Computed values

## ordered Mg0.75Zn0.25 in P6_3/mmc
phonons alone in r2SCAN, at 300 K results
electron MFP at 300 K from r²SCAN: 18.7 nm

## WRh3 in P63/mmc
phonons alone in r2SCAN, at 300 K results
electron MFP at 300 K from r²SCAN: 6.6 nm